Simulation summary

| Crystal | Space group | Case | Functional | Result |
|---|---|---|---|---|
| Hf$_2$ZrNbN$_4$ | P2/m, No. 10 | +2.4% (001) biaxial strain | PBE | longest center-to-vertex distance in the Hf coordination polyhedron 2.259 Å; strain perpendicular to the (001) plane -2.146 % |
| ordered Hf$_{0.4}$Zr$_{0.2}$Ti$_{0.4}$N | Imm2, No. 44 | +1% (001) biaxial strain | PBEsol | longest center-to-vertex distance in the Hf coordination polyhedron 2.235 Å; strain perpendicular to the (001) plane -0.678 % |
| CrB-type HfAl | - | at a pressure of 15 GPa | r2SCAN | longest center-to-vertex distance in the Hf coordination polyhedron 3.174 Å; relative volume variation -9.380 % |
| ordered Hf$_{0.5}$Ti$_{0.5}$N | Pmmn, No. 59 | - | PBE | longest center-to-vertex distance in the Hf coordination polyhedron 2.261 Å |
| Hf3ZrO8 | Amm2 | -0.8% biaxial strain in the (100) plane | r2SCAN | longest center-to-vertex distance in the Hf coordination polyhedron 2.063 Å; strain perpendicular to the (100) plane 0.650 % |
| CaHfCo₅Ni₅ | No. 35 | uniaxial [010] strain of -2.4% | LDA | longest center-to-vertex distance in the Hf coordination polyhedron 3.033 Å; average Poisson strain 0.782 % |
| HfGeTe$_4$ | Cmc2$_1$, No. 36 | +1.5% (010) biaxial strain | PBE+D3(BJ) | longest center-to-vertex distance in the Hf coordination polyhedron 3.020 Å; strain perpendicular to the (010) plane -1.308 % |
| KBiHf$_2$O$_6$ | Amm2, No. 38 | +0.75% (100) biaxial strain | PBEsol | longest center-to-vertex distance in the Hf coordination polyhedron 2.161 Å; strain perpendicular to the (100) plane -0.424 % |
| HfTiB2 | Pmc21 | -3% biaxial strain in the (001) plane | PBEsol | longest center-to-vertex distance in the Hf coordination polyhedron 2.518 Å; strain perpendicular to the (001) plane 1.672 % |
| HfSn$_3$O$_8$ | C222, No. 21 | -2.25% (001) biaxial strain | r2SCAN | longest center-to-vertex distance in the Hf coordination polyhedron 2.092 Å; strain perpendicular to the (001) plane 2.661 % |
| ordered Hf$_{0.75}$Zr$_{0.25}$S$_{1.5}$Se$_{0.5}$ | Cm, No. 8 | -2.4% (100) biaxial strain | PBE+D3(BJ) | longest center-to-vertex distance in the Hf coordination polyhedron 2.639 Å; strain perpendicular to the (100) plane 0.859 % |
| HfZr3O8 | Pmm2 | +0.8% biaxial strain in the (100) plane | PBE | longest center-to-vertex distance in the Hf coordination polyhedron 2.076 Å; strain perpendicular to the (100) plane -0.629 % |
| ordered Hf$_{0.25}$Ti$_{0.75}$Si | Pmmm, No. 47 | +0.5% (010) biaxial strain | PBEsol | longest center-to-vertex distance in the Hf coordination polyhedron 2.883 Å; strain perpendicular to the (010) plane -0.669 % |
| ordered Hf$_{0.5}$Ti$_{0.5}$Si | P2$_1$/m, No. 11 | uniaxial [010] strain of +1% | LDA | longest center-to-vertex distance in the Hf coordination polyhedron 2.788 Å; average Poisson strain -0.288 % |
| HfNb$_7$C$_2$N$_6$ | Pmm2, No. 25 | at a pressure of 5 GPa | PBE | longest center-to-vertex distance in the Hf coordination polyhedron 2.245 Å; relative volume variation -1.631 % |
| HfTa$_2$Ge$_6$ | C222, No. 21 | -1% (100) biaxial strain | r2SCAN | longest center-to-vertex distance in the Hf coordination polyhedron 2.908 Å; strain perpendicular to the (100) plane 0.430 % |
| HfTi$_5$N$_6$ | P-1, No. 2 | -2.4% (100) biaxial strain | r2SCAN | longest center-to-vertex distance in the Hf coordination polyhedron 2.189 Å; strain perpendicular to the (100) plane 1.060 % |
| baddeleyite-type hafnium(IV) oxide | - | -1% (100) biaxial strain | PBE | longest center-to-vertex distance in the Hf coordination polyhedron 2.250 Å; strain perpendicular to the (100) plane 0.740 % |
| HfTiFe2H2 | Amm2 | - | PBE | longest center-to-vertex distance in the Hf coordination polyhedron 2.365 Å |
| Hf$_4$PtSi$_3$ | Pm, No. 6 | +1.5% (001) biaxial strain | PBE | longest center-to-vertex distance in the Hf coordination polyhedron 2.970 Å; strain perpendicular to the (001) plane -1.489 % |
| HfTaC$_2$ | P2/m, No. 10 | uniaxial [100] strain of +3.6% | PBE | longest center-to-vertex distance in the Hf coordination polyhedron 2.363 Å; average Poisson strain -0.760 % |
| Hf3ZrN4 | Imm2 | - | r2SCAN | longest center-to-vertex distance in the Hf coordination polyhedron 2.271 Å |
| Hf$_3$MoN$_2$ | Amm2, No. 38 | uniaxial [001] strain of +2.4% | PBE | longest center-to-vertex distance in the Hf coordination polyhedron 2.243 Å; average Poisson strain -0.559 % |
| ordered Hf$_{0.25}$Zr$_{0.75}$N | C2/m, No. 12 | uniaxial [100] strain of +1.2% | PBEsol | longest center-to-vertex distance in the Hf coordination polyhedron 2.277 Å; average Poisson strain -0.349 % |
| HfTa3Si4 | Pmm2 | at 10 GPa | PBE | longest center-to-vertex distance in the Hf coordination polyhedron 2.913 Å; relative volume variation -5.502 % |
| ordered Hf$_{0.25}$Zr$_{0.25}$Ti$_{0.5}$N | Pmmm, No. 47 | +2.4% (100) biaxial strain | PBEsol | longest center-to-vertex distance in the Hf coordination polyhedron 2.244 Å; strain perpendicular to the (100) plane -1.423 % |
| Hf$_3$CoRu$_2$B$_3$ | Amm2, No. 38 | -1% (100) biaxial strain | PBEsol | longest center-to-vertex distance in the Hf coordination polyhedron 2.787 Å; strain perpendicular to the (100) plane 0.867 % |
| HfGe$_2$Si$_3$N$_8$ | Cm, No. 8 | uniaxial [001] strain of +1.6% | PBEsol | longest center-to-vertex distance in the Hf coordination polyhedron 2.128 Å; average Poisson strain -0.302 % |
| ordered Zr$_{0.5}$Hf$_{0.5}$O$_2$ | P2$_1$/c, No. 14 | uniaxial [001] strain of -1.5% | PBEsol | longest center-to-vertex distance in the Hf coordination polyhedron 2.083 Å; average Poisson strain 0.544 % |
| Hf$_3$TaTi$_2$N$_6$ | C2/m, No. 12 | -4.5% (001) biaxial strain | r2SCAN | longest center-to-vertex distance in the Hf coordination polyhedron 2.247 Å; strain perpendicular to the (001) plane 3.655 % |
| HfZr2VN4 | Pmm2 | +1.2% uniaxial strain along [010] | PBE | longest center-to-vertex distance in the Hf coordination polyhedron 2.285 Å; average Poisson strain -0.188 % |
| ordered SrHf$_{0.5}$Ti$_{0.5}$O$_3$ | Amm2, No. 38 | -1% (001) biaxial strain | PBE | longest center-to-vertex distance in the Hf coordination polyhedron 2.072 Å; strain perpendicular to the (001) plane 0.759 % |